Computed values

1. YAg₂Al (No. 225): HSE density of electronic states g(E) within roughly 0.2 eV on either side of the Fermi level 0.298 states/eV per atom, Fermi velocity averaged over the Fermi surface 8.030 10⁵ m/s
2. Rb₃Na₂I₅ (No. 71): GGA-PBEsol m_e* 0.29 m_e
3. TaVNi₂Al₂ (No. 115): HSEsol+SOC (remark: doubtful: the gap is so narrow that the bands may be crossed or inverted) calculated smallest direct gap 0.085 eV
4. Sr₂Cu (No. 58): vdW-DF-C09 volume 37 Å3/atom
5. SiWO₅ (No. 15): HSE volume 13 Å3/atom
6. InGa₂AlSb₄ (No. 82): PET-OMat-S (machine-learned potential) lowest ω_opt(Γ) (< 0 if imaginary) 49.89 cm-1, directionally averaged lattice thermal conductivity κ_L at 300 K 12.49 W m-1 K-1, in-plane (⊥ c) lattice thermal conductivity at 300 K 13.08 W m-1 K-1, c-axis lattice thermal conductivity at 300 K 11.30 W m-1 K-1, orientation-averaged phonon thermal conductivity at 300 K for isotopically pure material 12.58 W m-1 K-1
7. RhCu7 (P4/mmm): HSE density of electronic states g(E) within roughly 0.2 eV on either side of the Fermi level 0.299 states/eV per atom
8. InAl4P5 (R3m), at 4.5 GPa: Hartree-Fock calculated smallest direct gap 8.718 eV